First-principles data

HISS gives an O vacancy near the interface of amorphous Al2O3 on single-layer WSe2 (5.8 Å into the amorphous Al2O3 from interface 1, at a site bonded to 4 Al) (remark: one site in one model; shallow levels aren't counted; a lower structure may be missing) a stable charge across the gap of monolayer WSe2 of 2 e.